DFT results

* Ca₃AsFBr₂ [#123]: SevenNet-0 (machine-learned potential) arithmetic mean of the Voigt and Reuss shear moduli 21.10 GPa, Hill Young's modulus EH 53.50 GPa, second-order elastic constant C11 86.97 GPa, second-order elastic constant C12 16.57 GPa, second-order elastic constant C13 13.76 GPa, second-order elastic constant C33 83.83 GPa
* In₄As₃N [#221]: r2SCAN meta-GGA mass density 7.002 g/cm3, mean NN distance 2.745 Å, unit-cell edge length a 5.491 Å, average distance d_avg from N to the 6 nearest atoms 2.745 Å, average distance d_avg from As to the 6 nearest atoms 2.745 Å